DFT results

According to r²SCAN, the Sr-Cu-Au-Zn compound Sr2CuAu4Zn3 [P-4m2] has an optical reflectivity R at 450 nm of 66 %, an optical reflectivity R at 550 nm of 73 %, an optical reflectivity R at 633 nm of 70 % and an optical reflectivity R at 650 nm of 72 %.